6H-CdI₂ [P3̄m1, No. 164], sheet, 2 layers / LDA / calculated band-gap energy: 2.13 eV [experiment: bulk CdI2 (phase not stated): band gap = 3.5 eV]